Calculated properties

layered hexagonal (held flat) AlN with P on 2.08% of the anion sites, unstrained Al48PN47 supercell | DFT-r2SCAN (remark: not checked against measurements) | lattice parameter a 3.307 Å | c-axis length 4.184 Å
perovskite SrTiO3 with 4 Na for Sr and 4 Ta for Ti in 8 formula units, one quasi-random cell, stress-free, space group P1, pseudocubic axes a ≤ b ≤ c | DFT-PBEsol (remark: not checked against measurements) | lattice parameter a 3.882 Å | cell length b 3.908 Å | cell length c 3.935 Å | cell volume per formula unit 59.70 Å3
B/Gd co-doped rocksalt AlN with 8.33% B and 8.33% Gd on the cation sites, cell and ions relaxed to zero stress, single Al40B4Gd4N48 SQS cell | DFT-r2SCAN (remark: not checked against measurements) | lattice parameter a 4.179 Å
In/P co-substituted anatase TiO2 with 1 In and 1 P on the Ti sublattice per 16 f.u., stress-free Pm cell, most stable ordering found, in the frame of the ideal anatase cell with a ≤ b | DFT (LDA) (remark: not checked against measurements) | lattice parameter a 3.689 Å | cell length b 3.789 Å | cell length c 9.666 Å | cell volume per formula unit 33.78 Å3 | maximum angular distortion of the unit cell from 90° 0.1 °
Pca2₁ ZrO2 with 6.25% Al on cation sites and 3.12% H on anion sites, cell and ions relaxed to zero stress, single Zr30Al2O62H2 SQS cell | r2SCAN+rVV10 (remark: not checked against measurements) | lattice parameter a 5.268 Å | b-axis length 5.033 Å | c-axis length 5.044 Å
wurtzite Zn0.67Mg0.33O:Ga with 4.17% cation-site substitution and 2.08% of cation sites vacant for charge compensation, cell and ions relaxed to zero stress, single Zn29Mg16Ga2O48 SQS cell | DFT-HSE06 (remark: not checked against measurements) | lattice parameter a 3.257 Å | c-axis length 5.176 Å
zinc blende ZnS with Cd on 4.17% of the cation sites, stress-free, one quasi-random Zn46Cd2S48 cell | DFT (LDA) (remark: not checked against measurements) | lattice parameter a 5.316 Å
rs-AlN doped with 4.17 cation% Si and 4.17 anion% C, cell and ions relaxed to zero stress, single Al46Si2C2N46 SQS cell | DFT-r2SCAN (remark: not checked against measurements) | lattice parameter a 4.041 Å
Li/Hf co-doped rocksalt GaN with 8.33% Li and 16.7% Hf on the cation sites, cell and ions relaxed to zero stress, single Ga36Hf8Li4N48 SQS cell | DFT-r2SCAN (remark: not checked against measurements) | lattice parameter a 4.310 Å
rock salt AlN with Be on 25% of the cation sites and Ge on 25% of the cation sites, stress-free, one quasi-random Al24Be12Ge12N48 cell | DFT-PBEsol (remark: not checked against measurements) | lattice parameter a 4.052 Å
(Ga, Lu) co-doped layered hexagonal AlN with 12.5% Ga and 12.5% Lu on the cation sites, layers held flat, cell and ions relaxed to zero stress, single Al36Ga6Lu6N48 SQS cell | DFT-PBEsol (remark: not checked against measurements) | lattice parameter a 3.383 Å | c-axis length 4.289 Å
rock-salt-structured MgO with Mg-site Zn substitution (4 in 16 f.u.), one quasi-random cell, stress-free, space group Fmm2, pseudocubic axes a ≤ b ≤ c | DFT (LDA) (remark: not checked against measurements) | lattice parameter a 4.176 Å | cell length b 4.176 Å | cell length c 4.176 Å | cell volume per formula unit 18.20 Å3
layered hexagonal BeO alloyed with Mg (4.17% of the cation sublattice), flat layers imposed, cell and ions relaxed to zero stress, single Be46Mg2O48 SQS cell | DFT-PBEsol (remark: not checked against measurements) | lattice parameter a 2.730 Å | c-axis length 4.926 Å
zinc blende Zn0.67Mg0.33O with Ca on 8.33% of the cation sites, stress-free, one quasi-random Zn28Mg16Ca4O48 cell | DFT-PBEsol (remark: not checked against measurements) | lattice parameter a 4.601 Å
vacancy-compensated layered hexagonal Al0.75Sc0.25N held flat, 2.08% of the cation sublattice and 2.08% of the N sublattice vacant, cell and ions relaxed to zero stress, single Al35Sc12N47 SQS cell | r2SCAN+rVV10 | lattice parameter a 3.391 Å | c-axis length 4.265 Å
layered hexagonal BeO alloyed with Mg (16.7% of the cation sublattice), flat layers imposed, cell and ions relaxed to zero stress, single Be40Mg8O48 SQS cell | DFT-PBEsol (remark: not checked against measurements) | lattice parameter a 2.823 Å | c-axis length 4.720 Å
layered hexagonal ZnO alloyed with Cd (8.33% of the cation sublattice), flat layers imposed, lattice-matched in plane to wurtzite (0001), biaxially strained by +1%, one SQS supercell (Zn44Cd4O48) | r2SCAN+rVV10 (remark: not checked against measurements) | lattice parameter a 3.289 Å | c-axis length 4.791 Å
NaCl-type Zn0.67Mg0.33O with Ga on 8.33% of cation sites, compensated by 4.17% cation-site vacancies, cell and ions relaxed to zero stress, single Zn26Mg16Ga4O48 SQS cell | DFT-PBEsol (remark: not checked against measurements) | lattice parameter a 4.238 Å
cubic rocksalt (B1) ZnO with 25% manganese substitution on the cation sublattice, cell and ions relaxed to zero stress, single Zn36Mn12O48 SQS cell | DFT-r2SCAN (remark: not checked against measurements) | lattice parameter a 4.311 Å
(Zn, Ge) co-doped layered hexagonal AlN with 12.5% Zn and 12.5% Ge on the cation sites, layers held flat, cell and ions relaxed to zero stress, single Al36Zn6Ge6N48 SQS cell | DFT-PBEsol (remark: not checked against measurements) | lattice parameter a 3.312 Å | c-axis length 4.266 Å
polar orthorhombic (Pca21) Hf0.5Zr0.5O2 with Ga on 3.12% of the cation sites and F on 1.56% of the anion sites, stress-free, one quasi-random Zr16Hf15GaO63F cell | DFT-HSE06 (remark: not checked against measurements) | lattice parameter a 5.263 Å | b-axis length 5.041 Å | c-axis length 5.070 Å
(Li, Al) co-doped layered hexagonal ZnO with 8.33% Li and 8.33% Al on the cation sites, layers held flat, cell and ions relaxed to zero stress, single Zn40Li4Al4O48 SQS cell | DFT-r2SCAN (remark: not checked against measurements) | lattice parameter a 3.398 Å | c-axis length 4.407 Å
B3-type AlN with cation-site occupancies of 8.33% In and 8.33% La, cell and ions relaxed to zero stress, single Al40In4La4N48 SQS cell | DFT-PBEsol (remark: not checked against measurements) | lattice parameter a 4.519 Å
SrHfO3 (perovskite, 8 f.u. cell, 1 Na in place of Sr, 1 F in place of O), min-energy config. found, stress = 0, SG Pm, axes apc ≤ bpc ≤ cpc | DFT (LDA) (remark: not checked against measurements) | lattice parameter a 4.027 Å | cell length b 4.033 Å | cell length c 4.035 Å | cell volume per formula unit 65.54 Å3 | average M–X–M angle between connected octahedra 155.2 ° | maximum angular distortion of the unit cell from 90° 0.5 °
(Sr, Ge) co-doped layered hexagonal AlN with 8.33% Sr and 8.33% Ge on the cation sites, layers held flat, cell and ions relaxed to zero stress, single Al40Sr4Ge4N48 SQS cell | r2SCAN+rVV10 (remark: not checked against measurements) | lattice parameter a 3.374 Å | c-axis length 4.289 Å
Mg,Mo-codoped polar orthorhombic ZrO2 (Pca2₁) with 6.25% Mg and 6.25% Mo on the cation sites, cell and ions relaxed to zero stress, single Zr28Mg2Mo2O64 SQS cell | DFT-PBEsol (remark: not checked against measurements) | lattice parameter a 5.249 Å | b-axis length 5.027 Å | c-axis length 5.059 Å
barium-doped HfO2 in the polar Pca2_1 phase, Ba on 6.25% of cation sites with compensating V_O on 3.12% of O sites, (111) film, εxx = εyy = 0%, single SQS cell (Hf30Ba2O62) | DFT (LDA) (remark: not checked against measurements) | lattice parameter a 5.227 Å | b-axis length 4.970 Å | c-axis length 5.051 Å
RuO2 (ruthenia) (space group P4_2/mnm), rutile prototype, Strukturbericht C4 | DFT-r2SCAN | lattice parameter a 4.479 Å | unit cell dimension c 3.108 Å [expt.: a = 4.49, c = 3.106 Å]
layered hexagonal (held flat) AlN with Mg on 8.33% of the cation sites and Zr on 8.33% of the cation sites, clamped to the wurtzite phase's (0001) plane at +3% biaxial strain, one quasi-random Al40Mg4Zr4N48 cell | DFT (LDA) (remark: not checked against measurements) | lattice parameter a 3.253 Å | c-axis length 4.292 Å
(Be, Ti) co-doped layered hexagonal GaN with 8.33% Be and 8.33% Ti on the cation sites, layers held flat, cell and ions relaxed to zero stress, single Ga40Be4Ti4N48 SQS cell | DFT (LDA) (remark: not checked against measurements) | lattice parameter a 3.249 Å | c-axis length 4.663 Å
B3-type GaN with cation-site occupancies of 12.5% Be and 12.5% Ti, cell and ions relaxed to zero stress, single Ga36Be6Ti6N48 SQS cell | DFT (LDA) (remark: not checked against measurements) | lattice parameter a 4.406 Å
zinc blende GaN with Zn on 12.5% of the cation sites and Ge on 12.5% of the cation sites, stress-free, one quasi-random Ga36Zn6Ge6N48 cell | DFT (LDA) (remark: not checked against measurements) | lattice parameter a 4.459 Å